In the lab, unstrained In0.5Ga0.5P (alloy, F-43m) shows a band gap of 1.9 eV (298 K, direct, random alloy (disordered Ga/In)). HSE06@PBE predicts that ordered In0.5Ga0.5P [P3m1, #156] (+3% [11-20] uniaxial strain) has a calculated E_g (direct) of 1.196 eV. HSE06@PBE gives PbSnAs2 [R3m, #160] ((0001) in-plane biaxial strain of -0.8%) (remark: doubtful: the step to a band edge, which was taken from another method's bands, may not hold here) a calculated E_g (direct) of 0.871 eV. Experimentally, unstrained SrSe (NaCl structure, Fm-3m) has a smallest direct gap of 4.47 eV (2 K, at X). GW (G₀W₀@PBEsol) predicts that SrSe (strontium selenide) [Fm-3m, #225] (in the unit cell of CaSe) has a calculated E_g (direct) of 3.646 eV. HSE06 gives TiGe [F-43m] a calculated E_g (direct) of 0.747 eV.